| Compound | Symmetry | System | Method | Remark | Result |
|---|---|---|---|---|---|
| Hf2ZrGa3Al6 | Fmmm | at 2 GPa | r2SCAN | - | lattice constant a 5.475 Å; lattice constant b 8.994 Å; lattice constant c 16.44 Å; density 6.722 g/cm³; mean distance to the nearest neighbour 2.735 Å; shortest distance from Al to its first shell of neighbours 2.734 Å |
| BaSr3Co2Pd2N2 | Fmmm, orthorhombic | (010) biaxial strain, ε_∥ = +1%, ε_⊥ = 0 | r2SCAN | - | mean distance to the nearest neighbour 2.449 Å; shortest distance from Ba to its first shell of neighbours 2.852 Å; longest distance from Ba to its first shell of neighbours 2.852 Å |
| Zn-Pd-Cu compound ZnPd3Cu4 | Im-3m, cubic | - | HSE06 | - | volume 13.4 Å³ per atom |
| vanadium titanium molybdenum sulfide V2TiMoS8 | Pmm2, orthorhombic | - | vdW-DF2 | - | net moment 0.12 μB per atom |
| Ca-Ag-Ga compound CaAg3Ga2 | Cmmm, orthorhombic | (001) biaxial strain, ε_∥ = +2%, ε_⊥ = 0 | HISS | doubtful | energy relative to the unstrained cell 7.195 meV/atom |
| Sc-Rh-Pt-Zn compound ScRhPtZn | F-43m, cubic | - | HSE06 | - | density of states within about 0.2 eV of the Fermi level 0.332 states/eV per atom; mean Fermi velocity 4.545 10⁵ m/s |
| Ga2Al2N3As | Cmm2 | - | HSE06 | - | theoretical smallest direct gap 0.376 eV |
| SnSi4C5 | Imm2, orthorhombic | - | LDA | - | hole mass (harmonic mean over directions) 0.591 m_e |
| Ti-Cu-Al compound Ti3CuAl2 | P2/m, monoclinic | - | r2SCAN+rVV10 | - | density of states within about 0.2 eV of the Fermi level 0.966 states/eV per atom |
| Tl2Ga2AlAs5 | R3m | - | PET-OMAD-S (machine-learned potential) | - | volume 25.7 Å³ per atom |
| Ba2Ga4TeSe7 | Pm, monoclinic | - | HSE06 | - | volume 30.4 Å³ per atom |
| PoSe2 | C2/m | - | optB86b-vdW | doubtful: it relaxed to a cell whose proportions differ from the given one's by over 8%; without LO-TO splitting | top optical phonon 157 cm⁻¹ |
| alpha-VIr | Cmmm, orthorhombic | - | HSE06 | doubtful: it includes the strain energy of another functional's geometry | energy of formation -0.72 eV per atom |
| CaMnAgGe2 | F222 | - | GAM | - | density of states within about 0.4 eV of the Fermi level 0.444 states/eV per atom; spin polarisation near the Fermi level -23.30 %; largest spin moment on one atom 4.041 μB |
| Pt-Cu-Al compound PtCuAl6 | P4/mmm, tetragonal | - | WC | - | density of states within about 0.2 eV of the Fermi level 0.385 states/eV per atom |
| Zn5S4Te | I-4, tetragonal | - | LDA | - | hole mass (harmonic mean over directions) 0.334 m_e; shear modulus (Hill average) 34.65 GPa; Young's modulus (Hill average) 90.62 GPa; elastic constant C11 117.2 GPa; elastic constant C12 54.71 GPa; elastic constant C13 64.03 GPa |